formula & system & method & remark & transition level above valence band of Si0.25Ge0.75 (0/-1) [eV] \\
\hline
Ge dangling bond (backed by two Ge and one Si) with added OH near the interface of SiO2 on relaxed Si0.25Ge0.75(001) & 0.5 Å from interface 2 on the Si$_{0.25}$Ge$_{0.75}$ side & DFT (r2SCAN) & one site in one model; one charge is only metastable; a lower structure may be missing; the passivant doesn't stay bonded at the defect; the defect moves or rebonds away from this site; its rebonding leaves an atom further out short of a bond; its depth differs with its charge; the same calculation in HSE06 missed its lab check & 1.05 \\